First-principles data

AlTi3C (R-3m), cadmium at the titanium position (Cd_Ti), 1 out of 21 by r²SCAN => substitution energy 2.80 eV
V2Zr3Ge3 (P63/mcm), neutral interstitial zirconium (Zr_i), supercell size: 32 atoms by HSE => density of states within about 0.4 eV of the Fermi level 0.405 states/eV per atom
Y4InSe3 (I4/mmm), neutral H interstitial, 32-atom cell, from the pure elements by GGA-PBEsol => formation energy 0.11 eV
PdGeSe4, ultrathin sheet by r²SCAN => electron affinity 5.23 eV